With r2SCAN+U, we obtain for InAl2TiO6 [No. 148] a calculated smallest direct band-gap energy Eg,dir of 4.15 eV.
Calculations on Ca2Mg3ZnP4 [No. 164] with LAK yield a mass density of 2.70 g/cm3 and an energy relative to competing phases of 2 meV per atom.
With SCAN, we obtain for Ca5Te4Se [No. 87] a ΔEf of -1.9 eV atom⁻¹.
Calculations on Al2SbAs [R3m] with r2SCAN+rVV10 yield a magnetic moment of 0.0 μ_B/atom.
Calculations on ScNbVMn3 [No. 186] with r²SCAN yield a mean atomic volume of 15 Å3/atom.
Calculations on Mn5Ge3C [No. 193] with r²SCAN yield a mean atomic volume of 12 Å3/atom.
Calculations on the (111) surface of ZrRuSb [F-43m] with r²SCAN yield a γ_surf of 1.4 J m-2.
Calculations on K2VO(SeO4)2 [Cc] with r2SCAN+U+rVV10 yield a B0 of 33 GPa.